MgO [Fm-3m], vacancy of Mg next to a vacancy of O, charge +1, spin 1/2, about C4v symmetry, nucleus: Mg with 6 O at 2.06 to 2.15 Å, 2.15 Å from the atom with the most spin, mean of 4 alike; HSE (remark: the isotropic part lacks core polarization); isotropic HFCC of magnesium-25 2.08 MHz; anisotropic ²⁵Mg hyperfine coupling constant b (A∥ = a + 2b) -0.24 MHz
α-quartz SiO$_{2}$ [#154], C–Mg defect pair (C$_\text{O}$–Mg$_\text{Si}$), charge -1, spin 1/2, about C1 symmetry, nucleus: Mg with 3 O at 1.85 to 2.41 Å and 1 C at 2.06 Å, part of the defect, 2.06 Å from the atom with the most spin; r2SCAN on HSE06 geometries (remark: the isotropic part lacks core polarization); isotropic HFCC of magnesium-25 9.16 MHz; anisotropic ²⁵Mg hyperfine coupling constant b (A∥ = a + 2b) -0.35 MHz
4H-SiC [#186], Mg substituting for Si (Mg$_\text{Si}$), 4H polytype, charge +1, spin 3/2, on the quasi-cubic site of Si, about C3v symmetry, nucleus: Mg with 4 C at 2.11 to 2.16 Å, part of the defect, 2.11 Å from the atom with the most spin; DD-PBE0 on HSE06 geometries (remark: the isotropic part lacks core polarization); isotropic HFCC of magnesium-25 8.52 MHz; anisotropic ²⁵Mg hyperfine coupling constant b (A∥ = a + 2b) 0.07 MHz